HSE06+SOC gives hole transport in tetragonal silicon diselenide in I4/mcm a thermoelectric power (TEP) at 300 K with doping of 1e+18 per cubic centimetre of 543 uV/K, a thermoelectric power (TEP) at 300 K with doping of 1e+19 per cubic centimetre of 346 uV/K, a thermoelectric power (TEP) at 300 K with doping of 1e+20 per cubic centimetre of 163 uV/K and a thermoelectric power (TEP) at 300 K with doping of 1e+21 per cubic centimetre of 55 uV/K.
HSE06+SOC predicts that conduction electrons in tetragonal scandium oxyorthosilicate in I4₁/amd has a thermoelectric power (TEP) at 300 K with doping of 1e+18 per cubic centimetre of -458 uV/K, a thermoelectric power (TEP) at 300 K with doping of 1e+19 per cubic centimetre of -263 uV/K, a thermoelectric power (TEP) at 300 K with doping of 1e+20 per cubic centimetre of -99 uV/K and a thermoelectric power (TEP) at 300 K with doping of 1e+21 per cubic centimetre of -24 uV/K.
r²SCAN+SOC gives hole transport in trigonal SrAg₂Se₂ in P3̄m1 (remark: The undoped crystal's own electrons and holes change the coefficient by 10 μV/K or more up to 10¹⁸ per cm³ at 900 K, and the second set's often at heavier doping and lower temperature too. Those values hang on the gap, and on giving electrons and holes the same relaxation time. r2SCAN usually makes a gap too narrow. HSE06 gives these bands a gap of 1.39 eV) a thermoelectric power (TEP) at 300 K with doping of 1e+18 per cubic centimetre of 444 uV/K, a thermoelectric power (TEP) at 300 K with doping of 1e+19 per cubic centimetre of 264 uV/K, a thermoelectric power (TEP) at 300 K with doping of 1e+20 per cubic centimetre of 152 uV/K and a thermoelectric power (TEP) at 300 K with doping of 1e+21 per cubic centimetre of 64 uV/K.
r²SCAN+SOC predicts that conduction electrons in tetragonal Zn₂SnSiAs₄ in I4̄ has a thermoelectric power (TEP) at 300 K with doping of 1e+18 per cubic centimetre of -183 uV/K, a thermoelectric power (TEP) at 300 K with doping of 1e+19 per cubic centimetre of -107 uV/K and a thermoelectric power (TEP) at 300 K with doping of 1e+20 per cubic centimetre of -64 uV/K.
r²SCAN+SOC gives hole transport in monoclinic LaY₃S₆ in P2₁/m a thermoelectric power (TEP) at 300 K with doping of 1e+18 per cubic centimetre of 468 uV/K, a thermoelectric power (TEP) at 300 K with doping of 1e+19 per cubic centimetre of 274 uV/K, a thermoelectric power (TEP) at 300 K with doping of 1e+20 per cubic centimetre of 105 uV/K and a thermoelectric power (TEP) at 300 K with doping of 1e+21 per cubic centimetre of 3 uV/K.
HSE06+SOC gives holes in TlClO4 in Pnma a thermoelectric power (TEP) at 300 K with doping of 1e+18 per cubic centimetre of 611 uV/K, a thermoelectric power (TEP) at 300 K with doping of 1e+19 per cubic centimetre of 413 uV/K, a thermoelectric power (TEP) at 300 K with doping of 1e+20 per cubic centimetre of 221 uV/K and a thermoelectric power (TEP) at 300 K with doping of 1e+21 per cubic centimetre of 69 uV/K.
HSE06+SOC gives hole transport in hexagonal Sr₂Zn₂Sb₂O in P6₃/mmc a thermoelectric power (TEP) at 300 K with doping of 1e+18 per cubic centimetre of 309 uV/K, a thermoelectric power (TEP) at 300 K with doping of 1e+19 per cubic centimetre of 137 uV/K and a thermoelectric power (TEP) at 300 K with doping of 1e+20 per cubic centimetre of 44 uV/K.
HSE06+SOC predicts that hole transport in beta-LiAsSe₂ has a thermoelectric power (TEP) at 300 K with doping of 1e+18 per cubic centimetre of 555 uV/K, a thermoelectric power (TEP) at 300 K with doping of 1e+19 per cubic centimetre of 360 uV/K, a thermoelectric power (TEP) at 300 K with doping of 1e+20 per cubic centimetre of 186 uV/K and a thermoelectric power (TEP) at 300 K with doping of 1e+21 per cubic centimetre of 56 uV/K.
HSE06+SOC gives conduction electrons in orthorhombic gallium(III) telluride in Imm2 a thermoelectric power (TEP) at 300 K with doping of 1e+18 per cubic centimetre of -477 uV/K, a thermoelectric power (TEP) at 300 K with doping of 1e+19 per cubic centimetre of -284 uV/K, a thermoelectric power (TEP) at 300 K with doping of 1e+20 per cubic centimetre of -121 uV/K and a thermoelectric power (TEP) at 300 K with doping of 1e+21 per cubic centimetre of -46 uV/K.
r²SCAN+SOC gives electrons in BaSrHf2O6 in I-42m a thermoelectric power (TEP) at 300 K with doping of 1e+18 per cubic centimetre of -484 uV/K, a thermoelectric power (TEP) at 300 K with doping of 1e+19 per cubic centimetre of -292 uV/K, a thermoelectric power (TEP) at 300 K with doping of 1e+20 per cubic centimetre of -132 uV/K and a thermoelectric power (TEP) at 300 K with doping of 1e+21 per cubic centimetre of -44 uV/K.
HSE06+SOC predicts that holes in Sr6ScAl(BO3)6 in R-3 (remark: The holes are so heavy that they may hop rather than move in bands, which the calculation assumes) has a thermoelectric power (TEP) at 300 K with doping of 1e+18 per cubic centimetre of 791 uV/K, a thermoelectric power (TEP) at 300 K with doping of 1e+19 per cubic centimetre of 592 uV/K, a thermoelectric power (TEP) at 300 K with doping of 1e+20 per cubic centimetre of 394 uV/K and a thermoelectric power (TEP) at 300 K with doping of 1e+21 per cubic centimetre of 196 uV/K.
r²SCAN+SOC gives hole transport in tetragonal Ta₄Ir₅Sb₅ in I4̄ (remark: The undoped crystal's own electrons and holes change the coefficient by 10 μV/K or more up to 10¹⁸ per cm³ at 900 K, and the second set's often at heavier doping and lower temperature too. Those values hang on the gap, and on giving electrons and holes the same relaxation time. HSE06 gives these bands a gap of 1.53 eV) a thermoelectric power (TEP) at 300 K with doping of 1e+18 per cubic centimetre of 621 uV/K, a thermoelectric power (TEP) at 300 K with doping of 1e+19 per cubic centimetre of 423 uV/K, a thermoelectric power (TEP) at 300 K with doping of 1e+20 per cubic centimetre of 230 uV/K and a thermoelectric power (TEP) at 300 K with doping of 1e+21 per cubic centimetre of 66 uV/K.
HSE06+SOC gives electrons in HfSnO4 in Cmmm a thermoelectric power (TEP) at 300 K with doping of 1e+18 per cubic centimetre of -362 uV/K, a thermoelectric power (TEP) at 300 K with doping of 1e+19 per cubic centimetre of -176 uV/K and a thermoelectric power (TEP) at 300 K with doping of 1e+20 per cubic centimetre of -51 uV/K.
HSE06+SOC predicts that hole transport in monoclinic In₂GaAlTe₄ in C2 has a thermoelectric power (TEP) at 300 K with doping of 1e+18 per cubic centimetre of 544 uV/K, a thermoelectric power (TEP) at 300 K with doping of 1e+19 per cubic centimetre of 349 uV/K, a thermoelectric power (TEP) at 300 K with doping of 1e+20 per cubic centimetre of 168 uV/K and a thermoelectric power (TEP) at 300 K with doping of 1e+21 per cubic centimetre of 44 uV/K.
r²SCAN+SOC gives hole transport in cubic Mg₅Pd₁₀Si₁₆ in F4̄3m (remark: The undoped crystal's own electrons and holes change the coefficient by 10 μV/K or more up to 10²¹ per cm³ at 300 K, up to 10²¹ at 600 K and up to 10²¹ at 900 K, and the second set's often at heavier doping and lower temperature too. Those values, of which some even have their sign reversed, hang on the overlap, and on giving electrons and holes the same relaxation time. HSE06 gives these bands no gap) a thermoelectric power (TEP) at 300 K with doping of 1e+18 per cubic centimetre of -73 uV/K, a thermoelectric power (TEP) at 300 K with doping of 1e+19 per cubic centimetre of -73 uV/K, a thermoelectric power (TEP) at 300 K with doping of 1e+20 per cubic centimetre of -70 uV/K and a thermoelectric power (TEP) at 300 K with doping of 1e+21 per cubic centimetre of 51 uV/K.
r²SCAN+SOC gives hole transport in monoclinic GeAsP in P2₁ (remark: The undoped crystal's own electrons and holes change the coefficient by 10 μV/K or more up to 10¹⁸ per cm³ at 900 K, and the second set's often at heavier doping and lower temperature too. Those values hang on the gap, and on giving electrons and holes the same relaxation time. r2SCAN usually makes a gap too narrow. HSE06 gives these bands a gap of 1.42 eV) a thermoelectric power (TEP) at 300 K with doping of 1e+18 per cubic centimetre of 527 uV/K, a thermoelectric power (TEP) at 300 K with doping of 1e+19 per cubic centimetre of 335 uV/K, a thermoelectric power (TEP) at 300 K with doping of 1e+20 per cubic centimetre of 171 uV/K and a thermoelectric power (TEP) at 300 K with doping of 1e+21 per cubic centimetre of 54 uV/K.
HSE06+SOC predicts that conduction electrons in triclinic sodium orthotitanate in P1̄ has a thermoelectric power (TEP) at 300 K with doping of 1e+18 per cubic centimetre of -428 uV/K, a thermoelectric power (TEP) at 300 K with doping of 1e+19 per cubic centimetre of -235 uV/K and a thermoelectric power (TEP) at 300 K with doping of 1e+20 per cubic centimetre of -81 uV/K.
r²SCAN+SOC gives hole transport in orthorhombic Na₅MoO₄N in Cmcm (remark: The holes are so heavy that they may hop rather than move in bands, which the calculation assumes) a thermoelectric power (TEP) at 300 K with doping of 1e+18 per cubic centimetre of 751 uV/K, a thermoelectric power (TEP) at 300 K with doping of 1e+19 per cubic centimetre of 553 uV/K, a thermoelectric power (TEP) at 300 K with doping of 1e+20 per cubic centimetre of 356 uV/K and a thermoelectric power (TEP) at 300 K with doping of 1e+21 per cubic centimetre of 172 uV/K.
r²SCAN+SOC gives conduction electrons in tetragonal Ta₃Ru₅B₂ in P4/mbm (remark: The undoped crystal's own electrons and holes change the coefficient by 10 μV/K or more up to 10²¹ per cm³ at 300 K, up to 10²¹ at 600 K and up to 10²¹ at 900 K, and the second set's often at heavier doping and lower temperature too. Those values hang on the overlap, and on giving electrons and holes the same relaxation time. r2SCAN can close a real gap. HSE06 gives these bands no gap) a thermoelectric power (TEP) at 300 K with doping of 1e+18 per cubic centimetre of -3 uV/K, a thermoelectric power (TEP) at 300 K with doping of 1e+19 per cubic centimetre of -3 uV/K, a thermoelectric power (TEP) at 300 K with doping of 1e+20 per cubic centimetre of -3 uV/K and a thermoelectric power (TEP) at 300 K with doping of 1e+21 per cubic centimetre of -2 uV/K.
r²SCAN+SOC gives conduction electrons in trigonal BiPdSbO₆ in P312 (remark: The undoped crystal's own electrons and holes change the coefficient by 10 μV/K or more up to 10¹⁸ per cm³ at 900 K, and the second set's often at heavier doping and lower temperature too. Those values hang on the gap, and on giving electrons and holes the same relaxation time. r2SCAN usually makes a gap too narrow. HSE06 gives these bands a gap of 1.62 eV) a thermoelectric power (TEP) at 300 K with doping of 1e+18 per cubic centimetre of -416 uV/K, a thermoelectric power (TEP) at 300 K with doping of 1e+19 per cubic centimetre of -224 uV/K, a thermoelectric power (TEP) at 300 K with doping of 1e+20 per cubic centimetre of -76 uV/K and a thermoelectric power (TEP) at 300 K with doping of 1e+21 per cubic centimetre of -35 uV/K.
r²SCAN+SOC predicts that hole transport in monoclinic Ba₂Sr₃CaMg₂Si₄O₁₆ in Pm has a thermoelectric power (TEP) at 300 K with doping of 1e+18 per cubic centimetre of 751 uV/K, a thermoelectric power (TEP) at 300 K with doping of 1e+19 per cubic centimetre of 553 uV/K, a thermoelectric power (TEP) at 300 K with doping of 1e+20 per cubic centimetre of 357 uV/K and a thermoelectric power (TEP) at 300 K with doping of 1e+21 per cubic centimetre of 174 uV/K.
r²SCAN+SOC predicts that conduction electrons in monoclinic BiGaRh₂S₆ in P2₁/m (remark: The undoped crystal's own electrons and holes change the coefficient by 10 μV/K or more up to 10¹⁸ per cm³ at 600 K and up to 10¹⁹ at 900 K, and the second set's often at heavier doping and lower temperature too. Those values hang on the gap, and on giving electrons and holes the same relaxation time. r2SCAN usually makes a gap too narrow. HSE06 gives these bands a gap of 1.55 eV) has a thermoelectric power (TEP) at 300 K with doping of 1e+18 per cubic centimetre of -604 uV/K, a thermoelectric power (TEP) at 300 K with doping of 1e+19 per cubic centimetre of -405 uV/K, a thermoelectric power (TEP) at 300 K with doping of 1e+20 per cubic centimetre of -209 uV/K and a thermoelectric power (TEP) at 300 K with doping of 1e+21 per cubic centimetre of -50 uV/K.
HSE06+SOC predicts that hole transport in orthorhombic LaInS₃ in Pnma has a thermoelectric power (TEP) at 300 K with doping of 1e+18 per cubic centimetre of 628 uV/K, a thermoelectric power (TEP) at 300 K with doping of 1e+19 per cubic centimetre of 430 uV/K, a thermoelectric power (TEP) at 300 K with doping of 1e+20 per cubic centimetre of 236 uV/K and a thermoelectric power (TEP) at 300 K with doping of 1e+21 per cubic centimetre of 72 uV/K.
HSE06+SOC predicts that hole transport in monoclinic Bi₁₀Mo₃O₂₄ in C2 (remark: The holes are so heavy that they may hop rather than move in bands, which the calculation assumes) has a thermoelectric power (TEP) at 300 K with doping of 1e+18 per cubic centimetre of 734 uV/K, a thermoelectric power (TEP) at 300 K with doping of 1e+19 per cubic centimetre of 535 uV/K, a thermoelectric power (TEP) at 300 K with doping of 1e+20 per cubic centimetre of 336 uV/K and a thermoelectric power (TEP) at 300 K with doping of 1e+21 per cubic centimetre of 135 uV/K.
r²SCAN+SOC gives electrons in Sc3IrO6 in R-3 a thermoelectric power (TEP) at 300 K with doping of 1e+18 per cubic centimetre of -756 uV/K, a thermoelectric power (TEP) at 300 K with doping of 1e+19 per cubic centimetre of -557 uV/K, a thermoelectric power (TEP) at 300 K with doping of 1e+20 per cubic centimetre of -359 uV/K and a thermoelectric power (TEP) at 300 K with doping of 1e+21 per cubic centimetre of -164 uV/K.
r²SCAN+SOC gives hole transport in triclinic Y₃AgO₆ in P1̄ (remark: The undoped crystal's own electrons and holes change the coefficient by 10 μV/K or more up to 10¹⁸ per cm³ at 900 K, and the second set's often at heavier doping and lower temperature too. Those values hang on the gap, and on giving electrons and holes the same relaxation time. r2SCAN usually makes a gap too narrow. HSE06 gives these bands a gap of 2.47 eV) a thermoelectric power (TEP) at 300 K with doping of 1e+18 per cubic centimetre of 716 uV/K, a thermoelectric power (TEP) at 300 K with doping of 1e+19 per cubic centimetre of 517 uV/K, a thermoelectric power (TEP) at 300 K with doping of 1e+20 per cubic centimetre of 318 uV/K and a thermoelectric power (TEP) at 300 K with doping of 1e+21 per cubic centimetre of 122 uV/K.
HSE06+SOC gives conduction electrons in monoclinic InGaSnO₅ in P2/m a thermoelectric power (TEP) at 300 K with doping of 1e+18 per cubic centimetre of -323 uV/K, a thermoelectric power (TEP) at 300 K with doping of 1e+19 per cubic centimetre of -143 uV/K and a thermoelectric power (TEP) at 300 K with doping of 1e+20 per cubic centimetre of -38 uV/K.
r²SCAN+SOC gives holes in Mg3N2 in Ia-3 a thermoelectric power (TEP) at 300 K with doping of 1e+18 per cubic centimetre of 790 uV/K, a thermoelectric power (TEP) at 300 K with doping of 1e+19 per cubic centimetre of 592 uV/K, a thermoelectric power (TEP) at 300 K with doping of 1e+20 per cubic centimetre of 393 uV/K and a thermoelectric power (TEP) at 300 K with doping of 1e+21 per cubic centimetre of 192 uV/K.
r²SCAN+SOC gives hole transport in orthorhombic Ba₄YSbO₈ in Cmmm (remark: The holes are so heavy that they may hop rather than move in bands, which the calculation assumes) a thermoelectric power (TEP) at 300 K with doping of 1e+18 per cubic centimetre of 698 uV/K, a thermoelectric power (TEP) at 300 K with doping of 1e+19 per cubic centimetre of 499 uV/K, a thermoelectric power (TEP) at 300 K with doping of 1e+20 per cubic centimetre of 303 uV/K and a thermoelectric power (TEP) at 300 K with doping of 1e+21 per cubic centimetre of 120 uV/K.
r²SCAN+SOC gives electrons in AgVF6 in P42/mcm (remark: The undoped crystal's own electrons and holes change the coefficient by 10 μV/K or more up to 10¹⁹ per cm³ at 900 K, and the second set's often at heavier doping and lower temperature too. Those values, of which some even have their sign reversed, hang on the gap, and on giving electrons and holes the same relaxation time. r2SCAN usually makes a gap too narrow. HSE06 gives these bands a gap of 2.40 eV; The electrons are so heavy that they may hop rather than move in bands, which the calculation assumes) a thermoelectric power (TEP) at 300 K with doping of 1e+18 per cubic centimetre of -836 uV/K, a thermoelectric power (TEP) at 300 K with doping of 1e+19 per cubic centimetre of -638 uV/K, a thermoelectric power (TEP) at 300 K with doping of 1e+20 per cubic centimetre of -440 uV/K and a thermoelectric power (TEP) at 300 K with doping of 1e+21 per cubic centimetre of -244 uV/K.
HSE06+SOC gives conduction electrons in monoclinic Ba₂GaSnAs in P2₁/m a thermoelectric power (TEP) at 300 K with doping of 1e+18 per cubic centimetre of -416 uV/K, a thermoelectric power (TEP) at 300 K with doping of 1e+19 per cubic centimetre of -342 uV/K, a thermoelectric power (TEP) at 300 K with doping of 1e+20 per cubic centimetre of -160 uV/K and a thermoelectric power (TEP) at 300 K with doping of 1e+21 per cubic centimetre of -36 uV/K.
r²SCAN+SOC gives conduction electrons in orthorhombic Al₂GeO₄ in Ama2 a thermoelectric power (TEP) at 300 K with doping of 1e+18 per cubic centimetre of -517 uV/K, a thermoelectric power (TEP) at 300 K with doping of 1e+19 per cubic centimetre of -324 uV/K, a thermoelectric power (TEP) at 300 K with doping of 1e+20 per cubic centimetre of -167 uV/K and a thermoelectric power (TEP) at 300 K with doping of 1e+21 per cubic centimetre of -72 uV/K.